Computed values

Formula & Case & Theory & Ionisation energy [eV] \\
\hline
Zr3S5Te & sheet & TASK & 6.37 \\